DFT results

Q: What does r2SCAN give for TiVRhGa (F-43m)?
A: The magnon bandwidth is 306 meV.

Task: estimate the r2SCAN result for Hf3Mn2Rh (P4/mmm).
Answer: magnon bandwidth 433 meV, spin wave stiffness 1150 meV Å² and exchange stiffness 3.3 pJ/m

Q: What does r2SCAN give for hexavanadium tridecaoxide (Cm, monoclinic)?
A: The magnon bandwidth is 821 meV, the spin wave stiffness is 184 meV Å² and the exchange stiffness is 1.4 pJ/m.

Task: estimate the r2SCAN result for LaCo2Ge2 (I4/mmm) (remark: With all its spins parallel, the crystal lies 25 meV per spin above this order in r2SCAN, which is far less than in the model. So its spins don't follow the model, and none of these values can be relied on).
Answer: magnon bandwidth 147 meV and fastest magnon speed 62 km/s

Task: estimate the r2SCAN result for K₅V₃Br₁₂ (P6̄2m, hexagonal).
Answer: magnon bandwidth 36 meV, spin wave stiffness 17 meV Å² and exchange stiffness 0.09 pJ/m

Q: What does r2SCAN give for Zr₂MnPd (P4/mmm, tetragonal)?
A: The magnon bandwidth is 356 meV, the spin wave stiffness is 1440 meV Å² and the exchange stiffness is 14 pJ/m.

Q: What does r2SCAN give for Ca₅Sn₃ (I4/mcm, tetragonal)?
A: The magnon bandwidth is 226 meV, the spin wave stiffness is 752 meV Å² and the exchange stiffness is 0.74 pJ/m.

Q: What does r2SCAN give for Mn₂Pt₂O₇ (Fd3̄m, cubic)?
A: The magnon bandwidth is 87 meV, the spin wave stiffness is 187 meV Å² and the exchange stiffness is 5.1 pJ/m.

Q: What does r2SCAN give for Zr₅Fe₄Ag (P4/mmm, tetragonal) (remark: With all its spins parallel, the crystal lies 3.3 meV per spin above this order in r2SCAN, which is far less than in the model. So its spins don't follow the model, and none of these values can be relied on)?
A: The magnon bandwidth is 386 meV, the fastest magnon speed is 36 km/s and the slowest magnon speed is 19 km/s.

Task: estimate the r2SCAN result for Sc₂Co₂Ge (C2/c, monoclinic).
Answer: magnon bandwidth 1050 meV and fastest magnon speed 100 km/s

Task: estimate the r2SCAN result for Ti₂CrAu (P4/mmm, tetragonal).
Answer: magnon bandwidth 467 meV

Task: estimate the r2SCAN result for lithium ferrite (P4₃32, cubic).
Answer: magnon bandwidth 180 meV

Q: What does r2SCAN give for MgTiCo₂ (P4/mmm, tetragonal)?
A: The magnon bandwidth is 421 meV and the fastest magnon speed is 100 km/s.

Task: estimate the r2SCAN result for ScHfFeCu (P4mm, tetragonal).
Answer: magnon bandwidth 357 meV

Task: estimate the r2SCAN result for ScTaFeRu (P4mm, tetragonal).
Answer: magnon bandwidth 257 meV and fastest magnon speed 32 km/s

Task: estimate the r2SCAN result for Hf3Fe2Au (P4/mmm).
Answer: magnon bandwidth 398 meV and fastest magnon speed 36 km/s

Q: What does r2SCAN give for rocksalt manganese(II) oxide (Fm3̄m, cubic)?
A: The magnon bandwidth is 41 meV, the fastest magnon speed is 16 km/s and the slowest magnon speed is 10 km/s.

Task: estimate the r2SCAN result for Cu₅Mn₂O₁₀ (P1̄, triclinic).
Answer: magnon bandwidth 240 meV, fastest magnon speed 44 km/s and slowest magnon speed 26 km/s

Q: What does r2SCAN give for Cs₅BaI₈ (I4̄, tetragonal)?
A: The magnon bandwidth is 536 meV, the spin wave stiffness is 160 meV Å² and the exchange stiffness is 0.09 pJ/m.